Calculated properties

crystal; symmetry; case; theory; remark; result
Ge5Si; I-4m2, tetragonal; -; DFT-HSE06; -; calculated band gap 1.04 eV
CsNa2LaI6; R3; -; WC; -; calculated band gap 3.07 eV
NaAgMgSnS4; I-4, tetragonal; -; DFT-HSE06; -; calculated smallest direct gap 2.315 eV
Ta2CrFe; Fm-3m; +3% biaxial strain in the (001) plane; TM; -; calculated band gap 0.00 eV
Ga3AlP2Sb2; Amm2, orthorhombic; -; PET-OMat-S (machine-learned potential); -; "GH 35.54 GPa; VRH Young's modulus 88.38 GPa; Poisson's ratio (Voigt–Reuss–Hill average) 0.243; calculated Vickers hardness (empirical relation) 5.367 GPa; longitudinal wave velocity of the polycrystalline aggregate 4.849 km/s; polycrystalline transverse sound velocity 2.824 km/s"
Hf3C2N; I4/mmm, tetragonal; -; PET-OMAD-S (machine-learned potential); -; "C44 139.4 GPa; Poisson's ratio (Voigt–Reuss–Hill average) 0.216; longitudinal wave velocity of the polycrystalline aggregate 5.933 km/s; polycrystalline transverse sound velocity 3.572 km/s; Debye temperature (elastic) 514.4 K"
Ge5Si3; Amm2, orthorhombic; -; DFT (LDA); -; calculated band gap 0.28 eV
LaCo2B2; I4/mmm, tetragonal; at 12 GPa; DFT-r2SCAN; -; "N(E) within ~0.2 eV of EF 0.387 states/eV per atom; free-carrier plasma energy averaged over all directions 4.090 eV; intraband plasma frequency ωp (E ∥ ab) 3.695 eV; Drude plasma energy ħω_p along the c axis 4.783 eV; orientationally averaged ρλ figure of merit 13.62 10⁻¹⁶ Ω m²; ab-plane ρ × λ 16.17 10⁻¹⁶ Ω m²"
K3Ta2BiO9; P-3m1, trigonal; -; mBJ; -; calculated band gap 2.61 eV
NaPbSeCl; R3m, rhombohedral; -; DFT-r2SCAN; -; directional harmonic mean hole mass ⟨1/mh*⟩⁻¹ 0.901 m_e
Sc2TeS; R3m, rhombohedral; -; BEEF-vdW; -; formation energy from the elements -1.51 eV per atom
Ta2MoN3; R32; +1% uniaxial strain along [0001]; HISS; -; atomic volume 10.4 Å^3/atom
NiAu2Ag; Cm, monoclinic; -; AM05; doubtful: it includes the strain energy of another functional's geometry; mixing energy relative to Au3Ag and Ni3Ag in the Pmm2 structure 35.65 meV atom⁻¹
PtPd3; Pmm2, orthorhombic; -; DFT-r2SCAN; -; atomic volume 15.1 Å^3/atom
LuNbS3O; C2, monoclinic; -; DFT-r2SCAN; -; "mean O NN distance 1.935 angstrom; mean S NN distance 2.355 angstrom"
BeZnCd4S6; Cm; -; PET-OMAD-S+D3(BJ) (machine-learned potential); -; bulk modulus 72 GPa